Calculated properties

Calculations on the reaction O-Hf(NEtMe)3* + NH3 → O-Hf(NH2)(NEtMe)2* + HNEtMe (co-reactant's ligand exchange; following O-H* + Hf(NEtMe)4 → O-Hf(NEtMe)3* + HNEtMe; the grafted Hf is bonded to one O and one OH of the surface) on α-cristobalite SiO2(101) surface with a single-silanol density of 4.9 nm⁻² (1.63 nm² cell) with r²SCAN+rVV10 (remark: other bonds change too) yield a Bader charge on the reacting Hf atom in the transition state of 2.59 e and a Bader charge on the reacting H atom in the transition state of 0.47 e. Calculations on the reaction CH3CHCH2* → CH2CHCH2* + H* on Ru(0001) with RPBE//rev-vdW-DF2 (remark: not checked against measurements) yield a ΔE of reaction with adsorbates at infinite separation of -0.10 eV. Calculations on interstitial Ag in monoclinic HfO2 (P21/c) (net spin 1 μB at charge 0 and 0 μB at charge -1) with HISS (remark: one charge is never the lowest (negative U); one vibration describes it poorly; such values missed their lab check) yield a Huang–Rhys factor in charge state 0, starting from the geometry of charge state -1 of 60, an effective vibrational quantum ħΩ at charge 0 along the generalized coordinate Q between charge states 0 and -1 of 23 meV, a Huang–Rhys factor in charge state -1, starting from the geometry of charge state 0 of 43 and an effective vibrational quantum ħΩ at charge -1 along the generalized coordinate Q between charge states 0 and -1 of 21 meV. Calculations on the reaction Si-O + HF → Si-F + H-O of one molecule with one Si-O bond in organosilicate glass (SiCOH) with CH2 as a quarter of its bridges (modelled as Si32C16O48H32) (at one 1.62 Å bond picked for a low transition state, with the attacked Si bonded to 3 O and 1 C, and the leaving O to 2 Si at an angle of 127° to the bond) with PBE0-D3(BJ) on r²SCAN+rVV10 geometries (remark: the glass is a bond-switching model) yield a computed gamma-point energy gap of the simulation cell before exposure to the molecule of 7.13 eV and a computed supercell band gap at Γ with the unreacted molecule nearby of 7.20 eV. Calculations on the (V_Si–V_Si) defect complex in diamond cubic Si (Fd-3m, cubic) (in its lowest form at each charge) with DD-r²SCAN yield a V_rel (q = +1, EF = VBM) of -22.8 Å^3, a defect relaxation volume in charge state +1 at EF = E_CBM of -25.6 Å^3, a (dE_f/dε_∥)_min over orientations, (001) biaxial strain, tension positive, q = +1, EF = E_VBM of 98 meV/%, a maximum dE_f/dε over defect orientations for biaxial tensile strain in the (001) plane, q = +1, EF at the VBM of 340 meV/%, a strain sensitivity of the defect formation energy under [110] uniaxial tensile stress, signed minimum over orientations (q = +1, Fermi level at VBM) of 0 meV/% and a maximum strain derivative of the defect formation energy over orientations, uniaxial tension along [110], charge state +1, Fermi level at the VBM of 319 meV/%. With r2SCAN, we obtain for a Ga atom (bonded to 4 O; 3.83 Å from the defect) at an O vacancy holding one H (charge -1; as H on metal; the missing O was bonded to 2 Ga and 2 Zn; nearest metals Zn at 1.3 Å, Zn at 1.6 Å, Ga at 2.3 Å, In at 2.8 Å and Ga at 3.2 Å) in amorphous InGaZnO4 generated with a cooling rate of 3 K/ps (remark: not checked against measurements; a learned potential made the glass; it may ionize in a larger cell; metals trap two of the electrons, and in HSE06 such forms are almost never as stable as charge +1; without the cell's charged background, about 0.2 eV higher per unit of positive charge; with the core hole its sign may differ) a Ga 1s binding energy shift in the initial-state approximation, relative to the Ga mean in the pristine film of -0.22 eV and an initial-state ΔBE(Ga 1s) vs. the same atom without the defect of -0.10 eV. With optB88-vdW//rev-vdW-DF2, we obtain for the surface step CH2CH* + O* → C2H2* + OH* on the (111) face of molybdenum (remark: the same calculation in rev-vdW-DF2 missed its lab check) an activation energy Ea (reference: reactants adsorbed separately) of 1.05 eV. With a mean-field microkinetic model on optB88-vdW//rev-vdW-DF2 (worse than guessing on published processes), we obtain for plasma-free ALD of Rh metal on Rh(211) with [RhCl(CO)2]2 and H2 (doses: 10 Pa for 2 s then 100 Pa for 10 s, with 5 s purges) (remark: this model missed its lab check; every site acts as a step edge in the model; the model has no sink for the precursor's carbon, so any that stays limits growth) a minimum ALD-window substrate temperature (50–400 °C scanned) of 50 °C. Calculations on the reaction SiH3* → SiH2* + H* (decomposition of an adsorbed fragment; the group's H moves to a surface C atom that is two bonds from its site) at two neighbouring top atoms (C-SiH3 and bare C) on otherwise H-covered 4H-SiC(000-1) (0.98 nm² cell) with ωB97M-V//r²SCAN+rVV10 with a CCSD(T) cluster correction (remark: r2SCAN+rVV10 missed its lab check on barriers) yield an activation barrier of 0.81 eV and a reverse barrier height Eb,rev of 1.34 eV. With harmonic transition-state theory on r²SCAN+rVV10//rev-vdW-DF2, we obtain for the reaction CH3* → CH2* + H* on Al-terminated θ-CuAl2(001) precovered with 4.1 CH3 per nm² (1.46 nm² cell) (remark: the same calculation in rev-vdW-DF2 missed its lab check on clean surfaces' barriers; the surface itself rearranges) a log10 k_fwd (s⁻¹) at 200 °C of -3.1, a log10 k_fwd (s⁻¹) at 300 °C of -0.4, a log10 k_fwd (s⁻¹) at 400 °C of 1.6 and a common logarithm of the rate constant of the back reaction in s⁻¹ per site, at 300 °C and unit coverages of -2.8. Calculations on substitutional F at the O site in a-InGaZnO with In:Ga:Zn = 10:1:1 (at an O site originally bonded to In at 2.15 Å, In at 2.15 Å, In at 2.21 Å, In at 2.21 Å) with r2SCAN (remark: a learned potential made the glass; not checked against measurements; one site in one model; in a larger cell the conduction band may take its electrons) yield a transition level ε(+/-) measured down from the CBM of -2.06 eV. Calculations on interstitial Ni in TiSi2 (Fddd) with PBEsol on r²SCAN geometries (remark: not checked against measurements) yield a heat of solution of Ni from bulk nickel of 0.56 eV. Calculations on the surface reaction Ti(CH3)2(ads) + H(ads) → Ti(CH3)(ads) + CH4(ads) on N/Ti-terminated TiN(100) with optB88-vdW//rev-vdW-DF2 (remark: this method puts whole depositions too far uphill) yield a ΔE of reaction with adsorbates at infinite separation of 0.41 eV. Calculations on the aqueous cleavage of the Si-Si bond of SiH2(SiH3)-SiH3 (a cluster model of silicon) by HF with H3O⁺ (3 further explicit waters, etchant at 1 mol/L, its parts already together, direct path with no adduct) with B3LYP-D4/C-PCM (remark: this method missed its lab check) yield a Gibbs free energy increase at 25 °C between the two points that define the ωB97M-V barrier of 157.6 kJ/mol. With ωB97X-D3(BJ), we obtain for gaseous RuCl3(OH)⁻ (quartet, anion of: trichloro(hydroxo)ruthenium) a most positive spin population of an individual chlorine atom from Hirshfeld analysis of 0.14 and a Hirshfeld fragment spin population ρ_spin of the hydroxo ligand of 0.20. With r²SCAN+rVV10, we obtain for Ti substitution at W paired with a neighbouring H adatom, free-standing 2D 2H-WSe2 (remark: the same atoms are lower as another defect; a lower bound, as the guest's own compounds aren't counted; not checked against measurements) an E^f[X⁰] in the W-rich limit, with μ(Ti) from hcp Ti and μ(H) from H2(g) of -0.34 eV and an E^f[X⁰] in the Se-rich limit, with μ(Ti) from hcp Ti and μ(H) from H2(g) of -1.96 eV. Calculations on interstitial H in a stack of orthorhombic Hf0.5Zr0.5O2 between TiN(111) electrodes with 5.6 more O per nm² (2.5 Å from the electrode's outer plane at interface 1, 6.3×10¹³ per cm²) with LAK (remark: one site in one model) yield a Bader electron transfer from the defect to the electrode of -0.39 and a Bader charge on H of -0.58 e. With RPBE on rescaled r²SCAN geometries, we obtain for an unsupported (100) film with a thickness of 0.72 nm, made of Cu (Fm-3m, cubic) (4 atomic layers, 300 K, current along [011]) (remark: not checked against measurements) a ballistic conductance per width G/W at -0.2 eV relative to the Fermi level of 10.0 G₀/nm, a ballistic conductance per width G/W at -0.1 eV relative to the Fermi level of 10.1 G₀/nm, a ballistic conductance per width G/W at +0.1 eV relative to the Fermi level of 11.2 G₀/nm and a ballistic conductance per width G/W at +0.2 eV relative to the Fermi level of 11.8 G₀/nm. With r2SCAN, we obtain for the Σ3 (110)/(114)[1-10] asymmetric tilt grain boundary in CsCl-type NiAl (remark: not checked against measurements) a γGB of 0.827 J m⁻² and a Vxs/A of 0.30 Å. With HSE06 (partly with r²SCAN force constants) + T-matrix and Boltzmann transport, we obtain for an As_B center in c-BP (charge +1, 1 unpaired electron, no free-carrier scattering, 1e20 defects/cm³) (remark: the same calculation in r2SCAN missed its lab check on dopants that give free carriers; leaves out scattering by the defect's spin or reorientation; from a small supercell, whose images affect the defect strongly) a defect contribution to the mean phonon scattering rate at 1.5 THz of 0.29 ns⁻¹, a defect contribution to the mean phonon scattering rate at 2 THz of 1.1 ns⁻¹, a defect contribution to the mean phonon scattering rate at 3 THz of 15 ns⁻¹, a defect contribution to the mean phonon scattering rate at 4 THz of 540 ns⁻¹, a defect contribution to the mean phonon scattering rate at 6 THz of 77 ns⁻¹ and a defect contribution to the mean phonon scattering rate at 8 THz of 110 ns⁻¹. Calculations on the reaction Ru(CH3NC(CH3)NCH2)(Me-amd)* → Ru(Me-amd)* + CH3NC(CH3)NCH2* on Al-terminated RuAl(100) (Me-amd: N,N'-dimethylacetamidinate) with rev-vdW-DF2 (remark: this method missed its lab check; the barrier may be far too high, as the path may not begin at the reactant's lowest pose) yield a forward activation barrier from the adsorbed reactant of 1.44 eV. Calculations on the reaction Mo(CO)6 → Mo(CO)5* + CO at a full inhibitor layer of acetylacetone (enol) (bound by Hacac + NH2* → C5H7O2* + NH3; 3.4 per nm²), less one molecule per cell, on amorphous Si3N4, surface groups: 4.3 NH2/nm² + 4.3 NH/nm² (1.16 nm² cell) with ωB97M-V//r²SCAN+rVV10 (remark: not checked against measurements; its edge-sharing tetrahedra may be unusually reactive; one patch of a glass that a learned potential made; the slab has a lower form) yield a final-state energy with products adsorbed, relative to reactants at infinite separation of 0.76 eV and a ΔEr for non-interacting reactants going to non-interacting products of 0.90 eV. With rev-vdW-DF2, we obtain for SiHCl3 on Si/Ti-terminated Ti5Si3(0001) (remark: this method missed its lab check on binding energies; the program warned about an electronic state) a free energy of adsorption with harmonic vibrational contributions at 200 °C and 10 Pa of -1.34 eV, a free energy of adsorption with harmonic vibrational contributions at 300 °C and 10 Pa of -1.08 eV and a free energy of adsorption with harmonic vibrational contributions at 400 °C and 10 Pa of -0.83 eV. With HSE06 on r²SCAN geometries, we obtain for an O atom (bonded to 3 In; 3.56 Å from the defect) at an O vacancy holding one H (charge -1; as H on metal; the missing O was bonded to 2 In and 2 Zn; nearest metals Zn at 1.5 Å, In at 2.1 Å, In at 2.2 Å, Zn at 2.4 Å and In at 3.4 Å) in amorphous In-Ga-Zn oxide (In:Ga:Zn = 2:1:1) (remark: such values missed their lab check; a learned potential made the glass; it may ionize in a larger cell; metals trap two of the electrons, and in HSE06 such forms are almost never as stable as charge +1) a ¹⁷O quadrupole coupling constant (C_Q) of 3.43 MHz.